formula; space group; functional; mean atomic volume [Å³/atom]
As3 Cu2 Sr1 Ta1; P1, #1; r2SCAN; 22.5